{"compound": "Al₈AsP₃Sb₄", "space_group": "R3m", "system": "under uniaxial strain of +3% in the [11-20] direction", "method": "HSE06@PBE", "computed lowest direct bandgap [eV]": 0.811}
{"compound": "BaCaHfZrO₆", "space_group": "I-4", "system": "biaxial ε∥ = +0.5%, (100) plane", "method": "MACE-MPA-0 (machine-learned potential)", "total energy per atom referenced to zero strain [meV/atom]": 0.684, "mean in-plane stress (negative in compression) [GPa]": 1.529}
{"compound": "Co₃Ni₅Si₈", "space_group": "Pm", "system": "under uniaxial strain of +2% in the [001] direction", "method": "LAK", "electronic density of states near the Fermi level (within about 0.4 eV) [states/eV per atom]": 0.320}
{"compound": "Ce₂ZrO₆", "space_group": "Immm", "system": "biaxial ε∥ = +0.5%, (100) plane", "method": "DFT (PBE)", "remark": "doubtful", "mh* (harmonic average over directions) [m₀]": 1.591}
{"compound": "ScGa₂AlO₆", "space_group": "R3", "method": "DFT (PBE)", "mh* (harmonic average over directions) [m₀]": 2.063}
{"compound": "Ca₂SrTi₃O₉", "space_group": "Amm2", "system": "uniaxial [100] strain of -4.5%, laterally clamped", "method": "DFT (PBEsol)", "mean nearest-neighbor separation [angstrom]": 1.964, "minimum first-shell coordination distance d_min of Ca [angstrom]": 2.392, "longest Ca bond length in the first coordination shell [angstrom]": 2.852}
{"compound": "ZrSiCSn", "space_group": "P3m1", "method": "DFT-LDA", "volume per atom [Å³/atom]": 17}
{"compound": "HfSnO₄", "space_group": "Cmmm", "system": "biaxial ε∥ = +2.4%, (001) plane", "method": "DFT (PBEsol)", "total energy per atom referenced to zero strain [meV/atom]": 14.07, "mean in-plane stress (negative in compression) [GPa]": 7.684}